First-principles data

MoOI2 adsorbed on Mo(110) precovered with 8.0 O per nm², 1.12 nm² cell | rev-vdW-DF2 (remark: this method missed its lab check on clean surfaces; the layer rearranges into a higher form than its reference, and a lower one may exist; an adsorbed state may be short-lived) | coverage-induced change in adsorption energy from the clean surface (positive if weaker): 1.64 eV